Computed values

HISS predicts that Fe7Co (Fm-3m) (remark: doubtful: it includes the strain energy of another functional's geometry) has a ΔE_mix vs. Fm-3m Fe and Fm-3m Co of -1597 meV/atom.
DFT-r2SCAN predicts that FeCo3 (Pm-3m) (remark: doubtful: the cell and its end members may not have kept one structure) has a ΔE_mix vs. Fm-3m Fe and Fm-3m Co of -203.0 meV/atom.